DFT results

With HSE, we obtain for Li on Ga's site next to Sc on Ga's site in wurtzite GaN [P63mc] (charge 0, spin 1, about Cs symmetry, nucleus: Ga with 4 N at 1.93 to 1.94 Å, 1.94 Å from the atom with the most spin, mean of 2 alike) (remark: the isotropic part lacks core polarization) a gallium-69 hyperfine parameter along the principal axis of weakest coupling of -51.0 MHz, a ⁶⁹Ga A-tensor eigenvalue of intermediate magnitude of -52.5 MHz and a ⁶⁹Ga A-tensor eigenvalue of largest magnitude of -53.1 MHz.